1. Sn3SSe5, 2D slab: HSE06@PBE (remark: doubtful) electron affinity 4.80 eV
2. ferroelectric sodium nitrite, carbon-on-nitrogen substitution, 12.5% C: r2SCAN lattice parameter along the a axis 3.461 Å, b 5.384 Å, c 5.518 Å, average nearest-neighbor distance at the 2-coordinate dopant site 1.244 Å, lattice volume change on a per-atom basis 0.484 %
3. ordered Ge0.5Si0.5O2 in C2221, neutral silicon-on-germanium antisite, 24-atom cell, from the pure elements: vdW-DF-cx (remark: doubtful: it includes the strain energy of another functional's geometry) ΔE_f -3.55 eV
4. defect chalcopyrite cadmium indium selenide in I-4: PBE ΔH_f -0.58 eV/atom
5. Pt4Bi5P3 in R3: PBE ΔH_f -0.27 eV/atom
6. Li5GaN2Te in P4/mmm, antimony-on-tellurium substitution, 1 in 4: PBEsol energy of substitution 1.67 eV
7. AgCuNiSn in F-43m, (110) surface, 8.9 Å film: MACE-MPA-0 (machine-learned potential) specific surface energy 0.76 J/m²
8. ordered In0.6Al0.4P in Imm2: GFN1-xTB (tight binding) average volume per atom 24.1 Å³ per atom
9. (11-20) BeZn2S2Se surface in P3m1, 7.5 Å film: WC electron affinity 3.32 eV
10. (001) rock-salt silver monobromide surface, 8.8 Å film: PBE electron affinity 4.57 eV; vs expt.: AgBr (Fm-3m): electron affinity 3.5 eV (approximate value)
11. ordered In0.75Ga0.25Sb in P3m1, tellurium-on-antimony substitution (site 3 of 4), 25% Te: PBEsol D(E) averaged from about 0.4 eV below to about 0.4 eV above E_F 0.222 states/eV per atom
12. (11-20) ordered In0.5Ga0.25Al0.25P surface in P3m1, 10.1 Å film: PBE VBM depth below vacuum 5.41 eV
13. 2H-tungsten(IV) telluride, 2D slab, 2 layers: PBE0@PBE calculated band-gap energy 2.07 eV; vs expt.: WTe2 (1T', 6-layer polytype): band gap 0.06 eV (quantum spin Hall monolayer on bilayer graphene/6H-SiC, ARPES)
14. (11-20) ordered Cd0.5Hg0.5S0.5Te0.5 surface in R3m, 4.4 Å film: LDA VBM depth below vacuum 5.67 eV
15. (100) rutile tin(IV) oxide surface in P42/mnm, 11.9 Å film: HSE06@PBE calculated band-gap energy 2.90 eV; vs expt.: bulk SnO2 (rutile, P42/mnm): band gap 3.7 eV
16. FeAsS in P21/c, (010) surface, 14.0 Å film: r2SCAN (remark: doubtful) VBM depth below vacuum 4.83 eV
17. TiRuO4 in Cmmm: revPBE D(E) averaged from about 0.2 eV below to about 0.2 eV above E_F 0.570 states/eV per atom, degree of spin polarisation around E_F -37.15 %, maximum local spin moment 0.891 μB
18. GeCrTe3 in R-3, 2D slab, 2 layers: r2SCAN+D3(BJ) calculated band-gap energy 0.62 eV; vs expt.: bulk GeCrTe3 (R-3): band gap 0.6 eV (indirect, approximate)
19. Ge3Si3N8 in P-6, O substituting for N (next to 3 Ge), 1 in 16: MACE-MPA-0+D3(BJ) (machine-learned potential) energy of substitution -1.70 eV
20. MnP-type palladium monosilicide: PBE D(E) averaged from about 0.2 eV below to about 0.2 eV above E_F 0.239 states/eV per atom
21. cubic lutetium dihydride: PBEsol ΔH_f -0.74 eV/atom; vs expt.: formation enthalpy -49.5 kcal/mol (from dissociation pressures)
22. (010) InGaAlAs3 surface in Imm2, 8.3 Å film: PBE electron affinity 3.93 eV
23. (10-10) Ti3CN2 surface in P-3m1, 10.5 Å film: PBEsol (remark: doubtful: it includes the strain energy of another functional's geometry) specific surface energy 3.28 J/m²
24. (010) CoFe surface in P21/m, 5.9 Å film: AM05 (remark: doubtful: it includes the strain energy of another functional's geometry) specific surface energy 2.89 J/m²
25. fluorite calcium difluoride, neutral calcium interstitial, 24-atom cell, F-rich: r2SCAN+rVV10 (remark: doubtful: it includes the strain energy of another functional's geometry) ΔE_f 18.43 eV
26. ordered GaP0.2As0.8 in R3m: WC (remark: doubtful: it includes the strain energy of another functional's geometry) ΔH_f -0.33 eV/atom
27. (11-20) wurtzite aluminium antimonide surface, 4.4 Å film: PBEsol calculated band-gap energy 1.52 eV; vs expt.: bulk AlSb (phase not stated): band gap 1.6 eV (indirect, conduction minimum near X)
28. SnSi5C6 in P3m1, neutral Si vacancy (site 3 of 5), 48-atom cell: PBEsol mean outward displacement of first-shell atoms from the defect site 0.251 Å, max. displacement of host atoms 0.290 Å
29. ordered TaSe0.5S1.5 in P3m1: LDA (remark: doubtful: it includes the strain energy of another functional's geometry) ΔH_f -1.11 eV/atom
30. LaBiO2I2 in P4mm, 2D slab, 2 layers: HSE06@PBE (remark: doubtful) VBM depth below vacuum 6.97 eV
31. ordered Sn0.25Ge0.75S0.5Se0.5 in Pm, neutral sulfur interstitial, 32-atom cell, from the pure elements: LDA (remark: doubtful: it includes the strain energy of another functional's geometry) ΔE_f 0.10 eV
32. Ga3As2Sb in Imm2: PBEsol average volume per atom 24.5 Å³ per atom